Measurements on VYO4 (I41/amd) find a band gap of 3.8 eV. Within r²SCAN, VYO4 (#125) is found to have a computed electronic band gap of 2.6 eV.